Compound, Space group, Theory, net magnetization [μ_B/atom]
Zr5Pb3B, P63/mcm, r2SCAN meta-GGA, 0.0